compound	symmetry	method	remark	energy of formation [eV/atom]	measured
Ga2AlB2N5	R3m, #160	PET-OMat-S (machine-learned potential)	-	-0.65	-
NaBiTi2O6	Imm2, #44	HSE06 hybrid DFT	-	-2.49	-
BaPtInSn2	Imm2, #44	vdW-DF3-opt1	-	-0.69	-
Sc2GeC	R3m	r2SCAN meta-GGA	-	-0.75	-
ordered Cd0.5Zn0.5S0.625Se0.375	P3m1, #156	PET-MAD-S 1.6 (machine-learned potential)	-	-0.85	-
ordered In0.2Ga0.6Al0.2P	R3m, #160	PET-OMAD-S (machine-learned potential)	-	-0.37	-
KCN	Pmmn, #59	HSE06 hybrid DFT	-	-0.32	KCN (Fm-3m): formation enthalpy = -113 kJ/mol, or -0.39 eV/atom (298 K)
Li2CaCl2Br2	Cmmm	PBEsol+D3(BJ)	-	-2.22	-
NbMo2Si6	C222, #21	DFT-LDA	doubtful: it includes the strain energy of another functional's geometry	-0.57	-
Sc2PdCu	P4/mmm, #123	vdW-DF-cx	-	-0.59	-
Hf3Au2	I4/mmm	mBEEF	-	-0.46	-
Cs2RbIrH6	Fm-3m, #225	DFT-LDA	-	-0.50	-
RuIr	P3m1, #156	HSE06 hybrid DFT	doubtful: it includes the strain energy of another functional's geometry	0.02	-
HgMnSSe	Cm, #8	optB88-vdW	not the ground state; doubtful: it includes the strain energy of another functional's geometry	-0.29	-
InAlSb2	P2/m	r2SCAN meta-GGA	-	0.08	-
PdRh3	P4/mmm	MS2	doubtful: it includes the strain energy of another functional's geometry	0.05	-
HfNb2CN2	Immm, #71	r2SCAN+SOC	-	-1.24	-
TaWSe2Te2	P3m1	r2SCAN+rVV10	-	-0.47	-
CaCu2AgZn2	P-3m1, #164	HSE06 hybrid DFT	-	-0.12	-
NaInS2	R-3m, #166	PET-OMAD-S (machine-learned potential)	-	-0.91	-
W4NbC5	Amm2, #38	r2SCAN meta-GGA	-	-0.23	-
AgNb3O8	C2/c, #15	MACE-MPA-0+D3(BJ) (machine-learned potential)	-	-2.40	-
ZnTiIrGa	F-43m, #216	HSE06 hybrid DFT	-	-0.64	-
HfZr2Ag	P4/mmm, #123	GGA-PBEsol	-	-0.10	-
Rb2PdCl3Br	Amm2, #38	PET-MAD-S 1.6+D3(BJ) (machine-learned potential)	-	-1.64	-
Hg3Cd5S8	R3m	MS-B86bl	doubtful: it includes the strain energy of another functional's geometry	-0.38	-
La3O2S	P-3m1, #164	GGA-PBEsol	-	-2.66	-
Sc3PtO	Pm-3m, #221	HSE06 hybrid DFT	doubtful: it includes the strain energy of another functional's geometry	-1.85	-
Pb3Si4Ge	Pm, #6	PET-MAD-S 1.6 (machine-learned potential)	-	0.30	-
Ca4AsSbO	I4mm, #107	PBEsol+D3	-	-1.86	-
ordered Ba0.25Ca0.75ZnGe	C2/m, #12	r2SCAN meta-GGA	-	-0.60	-
MnFeSn2	Fm-3m	MS1	-	0.22	-